fluorite-type CoSi2 [Fm-3m] | LDA (remark: without LO-TO splitting) | highest-frequency Γ mode without LO–TO splitting: 349 1/cm
B1 In2 Sb3 [I-4m2] | PBEsol (remark: without LO-TO splitting) | highest-frequency Γ mode without LO–TO splitting: 462 1/cm